Simulation summary

indium monophosphide, Ni_i, charge state +1, 1 unpaired electron; hybrid DFT (HSE06) (remark: its small supercell probably lowers the symmetry; from a small supercell, whose images affect the defect strongly); nearest-neighbor Ni–P distance 2.25 Å; k_stretch(Ni–P) for the nearest P 4.9 eV/Å²; separation of nickel from its 2nd nearest neighbouring phosphorus atom 2.45 Å; k_stretch(Ni–P) for the 2nd closest P atom to Ni 2.1 eV/Å²; distance between Ni and its 3rd closest P neighbor 2.47 Å; Ni–P stretching force constant for the 3rd nearest P atom 1.6 eV/Å²